First-principles data

Within LAK on r²SCAN geometries, an O atom (bonded to 3 In and 1 Zn; 3.58 Å from the defect) at interstitial H (charge -1; as H on metal; nearest metals In at 1.8 Å, In at 2.9 Å, Zn at 3.3 Å, In at 3.4 Å and Zn at 3.5 Å) in amorphous InGaZnO4 of low density (5.24 g/cm³) (remark: such values missed their lab check; a learned potential made the glass; usually not the lowest form at this charge) is found to have an oxygen-17 quadrupolar coupling C_Q of 2.61 MHz.